## CsAgPuSe3 (Cmcm)
r²SCAN+rVV10 results
centre of gravity of the occupied Pu 5f states with respect to the top of the valence band: -1.39 eV
number of 4p electrons per selenium atom in filled states: 4.6
centre of gravity of the occupied Se 4p states with respect to the top of the valence band: -2.09 eV

## Ta6Nb5W (Immm)
r²SCAN results
ε″ (interband, 3 eV): 18
ε″ (interband, 5 eV): 22

## Mg6IrIn2 (Immm)
r²SCAN results
electronic DOS at the Fermi energy: 0.37 per eV per atom

## Ba2RuRhSi2 (P-4m2)
r²SCAN+rVV10 results
CIE L*: 62
CIELAB a*: 6
b*: -12
C* (CIELAB color): 13

## YPt2ZnGa (I-4m2)
r²SCAN results
second-order elastic constant C11: 144 GPa
second-order elastic constant C12: 112 GPa
second-order elastic constant C13: 127 GPa
second-order elastic constant C33: 198 GPa
second-order elastic constant C44: 37.3 GPa
second-order elastic constant C66: 39.2 GPa

## Zn3SnS2F6 (P-3m1)
r²SCAN results
average volume per atom: 15.1 A^3/atom

## Y2Pt5Cu2Au (P4/mbm)
r²SCAN results
shortest Pt–Cu bond length: 2.51 Å
shortest Y–Cu bond length: 2.64 Å
shortest Pt–Au bond length: 2.83 Å

## CsFeSbCl6 (C2)
r²SCAN+U+rVV10 results
electron effective mass me* at 3° from a: 9.2 mₑ

## Ni3Sn2Se2 (R-3m)
r²SCAN results
CIE L*: 75
CIELAB a*: 1
b*: 3
C* (CIELAB color): 3

## Rb5GaCl6 (C2/m)
r²SCAN+rVV10 results
average volume per atom: 33.6 A^3/atom

## K2PtBr4 (P4/mmm)
r²SCAN+rVV10 results
second-order elastic constant C11: 34.5 GPa
second-order elastic constant C12: 6.2 GPa
second-order elastic constant C13: 8.1 GPa
second-order elastic constant C33: 24.4 GPa
second-order elastic constant C44: 8.0 GPa
second-order elastic constant C66: 6.0 GPa

## La4GaPS2 (P2/m)
r²SCAN+rVV10 results
shortest La–S bond length: 2.97 Å
shortest La–P bond length: 2.99 Å
shortest La–Ga bond length: 3.03 Å

## Ac3O4At (P4/mmm)
r²SCAN results
electron effective mass m*: 0.29 mₑ

## V2Rh3Ir3 (Pmmm)
r²SCAN results
electric field gradient Vzz at V: 0.50 ×10²¹ V/m²
ηQ(V): 0.93
abs(CQ) for V: 0.626 MHz
highest zero-field quadrupole resonance frequency of the V nuclei: 0.122 MHz

## Sr2Ag4Zn (P21/m)
r²SCAN results
ρλ along the worst axis: 32.2 ×10⁻¹⁶ Ω m²

## W2Be17 (R-3m)
r²SCAN results
electronic DOS at the Fermi energy: 0.27 per eV per atom

## VMnFeGe (F-43m)
r²SCAN results
CIE L*: 84
CIELAB a*: 4
b*: -3
C* (CIELAB color): 5

## Pa4CmO10 (R-3m)
r²SCAN results
maximum sphere-projected spin moment: 6.46 Bohr magnetons

## Sn5Te4Se (I4/mmm)
r²SCAN+rVV10 results
remark: metallic, and in good metals electrons carry most of the heat
ratio of bulk to shear moduli (K/G): 1.53
longitudinal wave speed cL: 3.73 km s⁻¹
S-wave velocity VS: 2.20 km s⁻¹
average sound velocity: 2.44 km s⁻¹
Debye temperature: 232 K
lower limit of lattice thermal conductivity: 0.46 W/mK

## CaLaPd2Ge4 (Amm2)
r²SCAN results
unscreened Drude ħω_p: 4.71 eV
minimum unscreened ħω_p over polarizations: 2.94 eV
lowest plasmon excitation energy: 13.22 eV
plasmonic figure of merit −ε′/ε″ at 633 nm: 0.03
solar absorptance at zero transmittance: 43 %
daylight transmittance of a 10 nm film: 34 %

## LaPt2GaAl (P4/nmm)
r²SCAN results
small-sphere absorption in water over the 400–700 nm range: 24 μm²/μm³
small-sphere absorption in water over the 700–1350 nm range: 5.7 μm²/μm³

## Eu3BiV4O16 (C222)
r²SCAN shifted to the HSE06 gap results
direct absorption edge (α = 1 μm⁻¹): 3.01 eV
calculated optical absorption onset relative to Eg: 0.02 eV
direct absorption edge (α = 10 μm⁻¹): 6.01 eV
direct contribution to the absorption coefficient at 589 nm: 0.00 per μm
ideal PCE at 0.5 μm absorber thickness (direct transitions only): 4.5 %

## Sr3ZnGa3 (C2/m)
r²SCAN results
electric field gradient Vzz at Zn: 4.81 ×10²¹ V/m²
ηQ(Zn): 0.08
abs(CQ) for Zn: 14.2 MHz
highest zero-field quadrupole resonance frequency of the Zn nuclei: 4.25 MHz

## Y3IrIn3Ge2 (P-62m), 193Ir Mössbauer spectrum
r²SCAN results
isomeric shift of iridium referred to Ir metal: 0.06 mm/s